Simulation summary

Q: What does DFT-PBE give for Lu2LaYB16 (Pm) (remark: doubtful: it includes the strain energy of another functional's geometry)?
A: The ΔH<sub>mix</sub> relative to LuLaB<sub>8</sub> (Pmc21) and LuYB<sub>8</sub> (Pmc21) is 2.030 meV/atom.